formula, symmetry, case, method, remark, energy measured from that of the Pmm2 ordering with an unlike-pair fraction of 38% [meV per atom]
ordered In₀.₆₂₅Ga₀.₃₇₅As, "Pmm2, #25", "Pmm2-ordered, unlike-pair fraction 54%", SCAN+rVV10, doubtful: it includes the strain energy of another functional's geometry, 0.112